DFT results

## N_ad on the (100) face of Mo, 1.3 N atoms/nm², most stable site
rev-vdW-DF2 results
remark: this method missed its lab check on pure metals; run without spin, though it may be magnetic
adsorption energy (N taken from gaseous NH3 minus 3/2 H2, negative if exothermic): -1.61 eV

## one O₂ molecule on free-standing graphene with a six-atom pore (one ring)
rev-vdW-DF2 on r²SCAN+rVV10 geometries results
remark: r2SCAN+rVV10 missed its lab check on the few such cases measured; the molecule can also react with the sheet
adsorption energy (in its physisorption well, negative if bound): -0.165 eV

## clean InAs(111)B-(2×2) surface, reaction As4(g) → As4* (adsorption of a growth species), 1.92 nm² cell
HSE06-D3(BJ)//r²SCAN+rVV10 results
remark: not checked against measurements
adsorption energy (negative if bound): -0.95 eV

## atomic Si on the Al-terminated NiAl(100) surface, 1.5 Si atoms/nm², most stable site
BEEF-vdW on rescaled rev-vdW-DF2 geometries results
remark: the same calculation in rev-vdW-DF2 missed its lab check on pure metals; the clean slab may be magnetic
adsorption energy (Si taken from solid Si, negative if exothermic): -0.88 eV